First-principles data

Calculations on a substitutional silicon impurity at the palladium site in Pd₂Ta (Immm) (1 in 18) with DFT (r2SCAN) yield a density of states within about 0.4 eV of the Fermi level of 0.511 states/eV per atom.

With OFR2, we obtain for AgHgLa₄MgSn (Pmmm) a density of states within about 0.4 eV of the Fermi level of 0.960 states/eV per atom.

Calculations on a substitutional aluminum impurity at the nickel site (6-fold site) in Ni₅Sc (P6/mmm) (6.67% Al) with DFT (PBEsol) yield a density of states within about 0.4 eV of the Fermi level of 1.049 states/eV per atom, a spin polarisation near the Fermi level of -6.32 % and a largest spin moment on one atom of 0.105 μB.

With HISS, we obtain for GaS₃Se₄Y₈ (R3̄m) a density of states within about 0.4 eV of the Fermi level of 0.275 states/eV per atom.

Calculations on a substitutional platinum impurity at the palladium site in FeLa₂O₆Pd (R3̄) (1 in 4) with DFT (r2SCAN) (remark: not the ground state) yield a density of states within about 0.4 eV of the Fermi level of 0.128 states/eV per atom, a spin polarisation near the Fermi level of -95.97 %, a net spin moment of the cell of 16 μB and a largest spin moment on one atom of 3.772 μB.

Calculations on a neutral copper vacancy in CuGa₂Te₄ (I4̄2m) (35-atom cell) with N12 yield a density of states within about 0.4 eV of the Fermi level of 0.356 states/eV per atom.

Calculations on GeNi₂ (P6₃/mmc) with LDA (VWN) yield a density of states within about 0.4 eV of the Fermi level of 0.567 states/eV per atom.

With DFT (PBEsol), we obtain for a substitutional oxygen impurity at the boron site in Cr23C6-type B₆Fe₂₃ (1 in 6) (remark: doubtful) a density of states within about 0.4 eV of the Fermi level of 0.837 states/eV per atom.

Calculations on Zr6N5 (C2/m) with DFT (PBEsol) yield a density of states within about 0.4 eV of the Fermi level of 0.361 states/eV per atom, a shear modulus (Hill average) of 127.9 GPa, a Young's modulus (Hill average) of 323.6 GPa, a Poisson's ratio (Hill average) of 0.265, a longitudinal speed of sound in a polycrystal of 7.446 km/s and a transverse speed of sound in a polycrystal of 4.211 km/s.

With r²SCAN+rVV10, we obtain for ε-Mn₄N a density of states within about 0.4 eV of the Fermi level of 0.793 states/eV per atom, a spin polarisation near the Fermi level of -45.74 % and a largest spin moment on one atom of 3.955 μB. In the lab, it shows an ordered moment of 0.9 μB (for Mn, face-centre site).

Calculations on a neutral native tellurium interstitial in Hf₂S₅SnTe (P3m1) (36-atom cell) with r²SCAN+D3(BJ) (remark: doubtful) yield a density of states within about 0.4 eV of the Fermi level of 0.095 states/eV per atom.

Calculations on a neutral V vacancy (site 5 of 6) in V14WMo (Cmmm) (32-atom cell) with DFT (r2SCAN) yield a density of states within about 0.4 eV of the Fermi level of 1.388 states/eV per atom.